{"compound": "AuSi2As4", "space_group": "I-42m", "method": "r²SCAN", "imaginary part of the interband dielectric function at 3 eV": 11, "imaginary part of the interband dielectric function at 5 eV": 13}
{"compound": "BaCaMnS3", "space_group": "Pnma", "method": "r2SCAN shifted to the HSE06 gap", "theoretical energy difference ΔE (absorption onset minus band gap) [eV]": 0.51, "E_onset (direct absorption, α = 10/μm) [eV]": 3.57, "linear absorption coefficient (direct transitions, 589 nm) [per μm]": 0.00, "theoretical maximum power conversion efficiency of a 0.5 μm thick solar cell from direct absorption [%]": 2.9}
{"compound": "In2BiSb", "space_group": "P-4m2", "method": "r2SCAN+rVV10", "V_zz at the In nucleus [×10²¹ V/m²]": 1.17, "EFG asymmetry parameter η at the In site": 0.80, "magnitude of the In quadrupole coupling constant [MHz]": 21.9, "highest zero-field quadrupole resonance frequency of the In nuclei [MHz]": 3.46, "V_zz at the Bi nucleus [×10²¹ V/m²]": 1.10, "EFG asymmetry parameter η at the Bi site": 0.00}
{"compound": "Ca3Ga2Sn2", "space_group": "Immm", "method": "r²SCAN", "shear modulus G [GPa]": 30.3, "Young's modulus of elasticity [GPa]": 74.4, "Poisson ratio": 0.23, "mass density [g/cm³]": 4.32, "bulk modulus of elasticity [GPa]": 44.7, "universal anisotropy factor A_U": 0.58}
{"compound": "CoSeO4·5H2O", "space_group": "P-1", "method": "r2SCAN+U+rVV10", "electron density-of-states effective mass [m0]": 0.48, "effective DOS N_c (T = 300 K) [cm^-3]": 8.3e+18, "spacing of the two lowest conduction bands in the spin channel of the CBM [eV]": 0.34, "ΔE from CBM to opposite-spin CBM [eV]": 0.07, "effective hole mass [m0]": 23, "m_h* (DOS) [m0]": 8.2}
{"compound": "SrLa2ThN4", "space_group": "Fmm2", "method": "r²SCAN", "electron density-of-states effective mass [m0]": 1.1, "effective DOS N_c (T = 300 K) [cm^-3]": 2.8e+19, "energy of the next conduction band above the lowest one [eV]": 0.39, "effective hole mass [m0]": 0.80, "m_h* (DOS) [m0]": 1.7, "valence-band effective DOS at 300 K [cm^-3]": 5.4e+19}
{"compound": "LaAu4Zn2Al", "space_group": "R-3m", "method": "r²SCAN", "reflectance at 450 nm [%]": 63, "reflectance at 550 nm [%]": 69, "reflectance at 633 nm [%]": 65, "reflectance at 650 nm [%]": 65}
{"compound": "BaAg2HfF8", "space_group": "P2/m", "method": "r2SCAN shifted to the HSE06 gap", "E_onset (direct absorption, α = 1/μm) [eV]": 5.82, "theoretical energy difference ΔE (absorption onset minus band gap) [eV]": 1.48, "E_onset (direct absorption, α = 10/μm) [eV]": 7.21, "linear absorption coefficient (direct transitions, 589 nm) [per μm]": 0.00, "theoretical maximum power conversion efficiency of a 0.5 μm thick solar cell from direct absorption [%]": 0.0}
{"compound": "InCrF5", "space_group": "Immm", "method": "HSE06", "theoretical direct band gap [eV]": 3.23}
{"compound": "Sr3VO6", "space_group": "Cmc21", "method": "r2SCAN shifted to the HSE06 gap", "long-wavelength limit of the optical refractive index n_∞": 1.99, "electronic dielectric constant": 3.96, "real refractive index (589 nm)": 2.37, "birefringence Δn at long wavelengths": 0.483, "refractive-index anisotropy at 589 nm": 1.302, "E_onset (direct absorption, α = 1/μm) [eV]": 2.34}
{"compound": "Ba2Sr4As3O2", "space_group": "I4/mmm", "method": "r2SCAN+rVV10", "formation energy [eV atom⁻¹]": -1.9}
{"compound": "Cs6PdSb2", "space_group": "R-3m", "method": "r2SCAN+rVV10", "reflectance at 450 nm [%]": 34, "reflectance at 550 nm [%]": 30, "reflectance at 633 nm [%]": 24, "reflectance at 650 nm [%]": 26}
{"compound": "Al2TeS4", "space_group": "I4/m", "method": "r²SCAN", "hydrostatic pressure coefficient of the energy gap [meV/GPa]": -57.3, "theoretical bandgap volume deformation potential α_V [eV]": 1.14, "bulk modulus of elasticity [GPa]": 19.9}
{"compound": "AuSbTe", "space_group": "P21/c", "method": "r2SCAN+rVV10", "avg. Bader vol. (Au) [Å3]": 25.7, "avg. Bader vol. (Sb) [Å3]": 28.2, "avg. Bader vol. (Te) [Å3]": 33.8}
{"compound": "C26H20N2O2S4", "space_group": "P-1", "method": "HSE06", "theoretical direct band gap [eV]": 1.54, "theoretical band gap in the presence of spin-orbit coupling [eV]": 1.51}
{"compound": "KLiPtCl6", "space_group": "P312", "method": "r2SCAN+rVV10 shifted to the HSE06 gap", "ordinary refractive index at 589 nm": 1.96, "index of refraction for c-polarized light (589 nm)": 1.91}